First-principles data

With TASK, we obtain for the (110) surface of TiRu2Ge (Fm-3m) (4.3 Å film) a density of electronic states g(E) within roughly 0.2 eV on either side of the Fermi level of 0.566 states/eV per atom.
Calculations on Ti2Mo3(11-20) surface (R-3m, #166) (6.6 Å film) with DFT (LDA) yield a density of electronic states g(E) within roughly 0.2 eV on either side of the Fermi level of 1.179 states/eV per atom.
Calculations on InBi3Te4 (I4/mmm, #139) with DFT-HSE06 yield a density of electronic states g(E) within roughly 0.2 eV on either side of the Fermi level of 0.465 states/eV per atom.
Calculations on CrRu2 (C2/m, #12) with DFT-HSE06 yield a density of electronic states g(E) within roughly 0.2 eV on either side of the Fermi level of 0.685 states/eV per atom.
With DFT-r2SCAN, we obtain for Ag2CuSnSe4(1 0 0) surface (I-4, #82) (8.8 Å film) a density of electronic states g(E) within roughly 0.2 eV on either side of the Fermi level of 0.499 states/eV per atom.
Calculations on Ca2In2Bi3 (C2/m, #12) with r2SCAN+D3(BJ)+SOC yield a density of electronic states g(E) within roughly 0.2 eV on either side of the Fermi level of 0.282 states/eV per atom.
Calculations on Ti4CuZn(1 1 0) surface (P4/mmm, #123) (4.1 Å film) with DFT-r2SCAN yield a density of electronic states g(E) within roughly 0.2 eV on either side of the Fermi level of 1.436 states/eV per atom.
With DFT-PBEsol, we obtain for Ir3Ga2Al(1 0 1) surface (P4/mmm, #123) (8.6 Å film) a density of electronic states g(E) within roughly 0.2 eV on either side of the Fermi level of 0.350 states/eV per atom.
With DFT-PBEsol, we obtain for La2Sc2Sb2P (I4/mmm, #139) a density of electronic states g(E) within roughly 0.2 eV on either side of the Fermi level of 0.882 states/eV per atom, a G_VRH of 37.38 GPa, a polycrystalline Young's modulus (Hill) of 94.84 GPa, an elastic stiffness constant C11 of 163.6 GPa, an elastic stiffness constant C12 of 24.67 GPa and an elastic stiffness constant C13 of 20.00 GPa.
With DFT-PBEsol, we obtain for La4Ga2Al(10-11) surface (R-3m, #166) (8.8 Å film) a density of electronic states g(E) within roughly 0.2 eV on either side of the Fermi level of 0.778 states/eV per atom.
Calculations on the (101) surface of Pd2Cu (I4/mmm) (13.2 Å film) with r2SCAN+SOC yield a density of electronic states g(E) within roughly 0.2 eV on either side of the Fermi level of 1.134 states/eV per atom.
With DFT-PBEsol, we obtain for a (110) thin film of Ti2ZnGe3 (about 8 Å thick (on the ordered crystal's own axes), with Zr for the outermost Ti) a density of electronic states g(E) within roughly 0.2 eV on either side of the Fermi level of 0.522 states/eV per atom.
Calculations on CoVS3 (P21/m, #11) with DFT-HSE06 yield a density of electronic states g(E) within roughly 0.2 eV on either side of the Fermi level of 0.218 states/eV per atom.
Calculations on the (110) surface of Ta2AuAl (P4mm) (8.0 Å film) with HSEsol yield a density of electronic states g(E) within roughly 0.2 eV on either side of the Fermi level of 0.495 states/eV per atom.
With DFT-r2SCAN, we obtain for Sc4IrCo2 (R-3m, #166) a density of electronic states g(E) within roughly 0.2 eV on either side of the Fermi level of 0.633 states/eV per atom.
With DFT-r2SCAN, we obtain for Sr2Pd2Ga (Immm, #71) a density of electronic states g(E) within roughly 0.2 eV on either side of the Fermi level of 0.459 states/eV per atom.
Calculations on Fe3GaAl2 (P4/mmm, #123) with DFT-r2SCAN (remark: doubtful) yield a density of electronic states g(E) within roughly 0.2 eV on either side of the Fermi level of 0.908 states/eV per atom, a spin polarization near the Fermi level of -19.22 % and a highest spin magnetic moment among all atomic sites of 1.890 μB.
Calculations on NbRhAu(1 1 0) surface (I4mm, #107) (9.5 Å film) with HISS yield a density of electronic states g(E) within roughly 0.2 eV on either side of the Fermi level of 0.358 states/eV per atom.
With DFT-r2SCAN, we obtain for PtNi3(1 0 0) surface (I4/mmm, #139) (7.2 Å film) a density of electronic states g(E) within roughly 0.2 eV on either side of the Fermi level of 1.138 states/eV per atom, a spin polarization near the Fermi level of -73.98 % and a highest spin magnetic moment among all atomic sites of 1.031 μB.
Calculations on the (11-20) surface of La2CuSi (R3m) (8.4 Å film) with DFT (LDA) yield a density of electronic states g(E) within roughly 0.2 eV on either side of the Fermi level of 0.834 states/eV per atom.
With HSE12s, we obtain for SrMgPdGe2(1 0 0) surface (I-4m2, #119) (4.3 Å film) (remark: doubtful) a density of electronic states g(E) within roughly 0.2 eV on either side of the Fermi level of 0.437 states/eV per atom.
With DFT-PBEsol, we obtain for YSc2Ni3 (P4/mmm, #123) a density of electronic states g(E) within roughly 0.2 eV on either side of the Fermi level of 0.674 states/eV per atom, a G_VRH of 43.46 GPa, a polycrystalline Young's modulus (Hill) of 115.1 GPa, an elastic stiffness constant C11 of 165.5 GPa, an elastic stiffness constant C12 of 77.52 GPa and an elastic stiffness constant C13 of 80.02 GPa.
Calculations on an ultrathin sheet of WMo2ReS8 (Cm, #8) (1 layer) with r2SCAN+D3(BJ) yield a density of electronic states g(E) within roughly 0.2 eV on either side of the Fermi level of 0.304 states/eV per atom.
Calculations on Cu2GeS3 (Imm2, #44) with DFT-PBEsol yield a density of electronic states g(E) within roughly 0.2 eV on either side of the Fermi level of 0.097 states/eV per atom.
With r2SCAN+SOC, we obtain for NbW2Mo4(1 0 0) surface (I4mm, #107) (7.9 Å film) a density of electronic states g(E) within roughly 0.2 eV on either side of the Fermi level of 1.008 states/eV per atom.
Calculations on cubic Pt3Al(3 1 1) surface (7.0 Å film) with DFT-PBEsol yield a density of electronic states g(E) within roughly 0.2 eV on either side of the Fermi level of 0.705 states/eV per atom.
Calculations on YHfN2(11-20) surface (R-3m, #166) (9.8 Å film) with MVS (remark: doubtful) yield a density of electronic states g(E) within roughly 0.2 eV on either side of the Fermi level of 0.343 states/eV per atom.
With DFT-r2SCAN, we obtain for the (100) surface of AuAg4Al (Cmmm) (7.8 Å film) a density of electronic states g(E) within roughly 0.2 eV on either side of the Fermi level of 0.360 states/eV per atom.
With DFT (LDA), we obtain for a (11-20) thin film of NbPtCu (about 9 Å thick) a density of electronic states g(E) within roughly 0.2 eV on either side of the Fermi level of 0.918 states/eV per atom.
With r2SCAN+SOC, we obtain for NbPd(1 0 0) surface (C2/m, #12) (9.1 Å film) a density of electronic states g(E) within roughly 0.2 eV on either side of the Fermi level of 0.940 states/eV per atom.
Calculations on Sc3FeIn3Ge2 (P-62m, #189) with r2SCAN+SOC yield a density of electronic states g(E) within roughly 0.2 eV on either side of the Fermi level of 0.279 states/eV per atom.
With DFT-r2SCAN, we obtain for CoSn4(1 0 0) surface (P4/nbm, #125) (12.4 Å film) (remark: doubtful) a density of electronic states g(E) within roughly 0.2 eV on either side of the Fermi level of 0.474 states/eV per atom.